Computed values

Task: estimate the HSE06 (partly with r²SCAN force constants) + T-matrix and Boltzmann transport result for Ca on the Ga site (Ca_Ga) in ZnInGaO₄ (R3m, rhombohedral) (modeled as ordered, 1 x 10^20 defects per cm^3 of charge -1, ignoring phonon scattering by free carriers, mean over all directions) (remark: the same calculation in r2SCAN missed its lab check on dopants that give free carriers; the defect's scattering is probably a little low; the real, disordered material conducts heat much less well).
Answer: lattice contribution to thermal conductivity at 300 K including boundary scattering with L_b = 20 nm 5.42 W/(m K), lattice contribution to thermal conductivity at 300 K including boundary scattering with L_b = 100 nm 9.51 W/(m K) and lattice contribution to thermal conductivity at 300 K including boundary scattering with L_b = 1000 nm 16.0 W/(m K)